First-principles data

PBEsol gives Ge3SnO8 (C2/m, monoclinic) (remark: without LO-TO splitting) a highest phonon wavenumber at q = 0 (without LO–TO splitting) of 792 1/cm.